Calculated properties

C12O12Ru4S4 in I-43m (at 4.5 GPa) was studied in DFT (LDA), where its effective mass of electrons equals 2.03 m0. Within r2SCAN+D3(BJ), Zr5S4Se6 in P3m1 is found to have an effective mass of electrons of 0.58 m0. Within r2SCAN+rVV10, CaPbTl2Se2Br2 in R3m (+3.6% shear strain between [0001] and [11-20]) (remark: doubtful) is found to have an effective mass of electrons of 0.52 m0. Ge3H3O6Sc in R3m was studied in DFT (r2SCAN), where its effective mass of electrons equals 0.87 m0. Within r2SCAN+D3(BJ), C8H8OS2 in P-1 (+1.5% biaxial strain in the (001) plane) is found to have an effective mass of electrons of 4.87 m0. SSn3Te2 in Cm was studied in optB88-vdW (remark: doubtful), where its effective mass of electrons equals 0.15 m0. Al6InP7 in R3m was studied in DFT-PBEsol, where its effective mass of electrons equals 0.33 m0. Ag2CuO4P in P1 (ε = +1.6% along [001], all other strain components zero) was studied in BEEF-vdW, where its effective mass of electrons equals 0.89 m0. Within hybrid DFT (HSE06), ordered GeSe0.5Te0.5 in Cm is found to have an effective mass of electrons of 0.27 m0. C12H8N2O4 in P-1 was studied in r2SCAN+D4, where its effective mass of electrons equals 0.99 m0. La3LuSc2O9 in P3m1 (-3% biaxial strain in the (0001) plane, other dimensions held) was studied in DFT-PBEsol, where its effective mass of electrons equals 1.80 m0. Li2Y2SiS6 in Cc was studied in DFT-PBEsol, where its effective mass of electrons equals 1.24 m0. Within DFT (r2SCAN), Rb2BaZn2S4 in P-1 (P-1 order with 50% unlike pairs) is found to have an effective mass of electrons of 0.31 m0. Within AK13, ordered Mg0.5Zn0.25Hg0.25Te in Amm2 is found to have an effective mass of electrons of 0.19 m0. Br4CdNa2 in Cmmm (ε = -2.25% along [001], all other strain components zero) was studied in DFT (LDA), where its effective mass of electrons equals 0.31 m0. Within DFT-PBEsol, LaRb2Te4Y in P2/m (remark: doubtful) is found to have an effective mass of electrons of 0.49 m0. Ba3As2S8 in P-3m1 (+0.75% biaxial strain in the (0001) plane) was studied in BLYP, where its effective mass of electrons equals 0.41 m0. Zn5S3Se2 in R3m (-1.5% uniaxial strain along [0001]) was studied in DFT (r2SCAN), where its effective mass of electrons equals 0.17 m0. Within hybrid DFT (HSE06), GeLiLuNi in F-43m is found to have an effective mass of electrons of 0.41 m0. Within r2SCAN+rVV10, GeS3Tl in P-31m is found to have an effective mass of electrons of 0.15 m0. Within DFT (r2SCAN), ordered Mg0.5Cd0.25Zn0.25O in P3m1 is found to have an effective mass of electrons of 0.31 m0. O2TlYb in R-3m was studied in SCAN+rVV10, where its effective mass of electrons equals 0.59 m0. Within MS-PBEl, Hf2SSe5Sn in Cm (remark: doubtful) is found to have an effective mass of electrons of 0.62 m0. CsScTe2 in P6_3/mmc (lattice parameters set to RbScTe2 values) was studied in DFT (LDA), where its effective mass of electrons equals 0.46 m0.